DFT results

Ti3NbRu (R3m) / WC (remark: doubtful: it includes the strain energy of another functional's geometry) / mixing energy relative to Ti4Ru and Nb4Ru in the R-3m structure: -3.093 meV atom⁻¹
GaB3N4 (P-43m) / RPA@r²SCAN / ΔE_f: -0.8 eV per atom